Simulation summary

At the hybrid DFT (HSE06) level, CaMgTi2O6 [Pmn21, no. 31] shows a mean separation ⟨d⟩ between magnesium and its 8 closest neighbors of 2.344 Å.